* NiPtGa in C2/m: DFT (r2SCAN) calculated electronic band gap 0.0 eV